At the r2SCAN meta-GGA level, SrMg2S3 (P-3m1, no. 164) shows a volume of 20.6 Å³/atom.

At the rev-vdW-DF2 level, SrLi2GeS2Se2 (C2, no. 5) (-1% (001) biaxial strain) shows a volume of 22.4 Å³/atom.

According to HISS, TiWPtAl3 (Amm2, no. 38) (-1% strain applied along the [010] axis) has a volume of 14.8 Å³/atom.

At the DFT (PBEsol) level, Ti3Ta2NbFe3Ru3 (Cmm2, no. 35) shows a volume of 14.0 Å³/atom.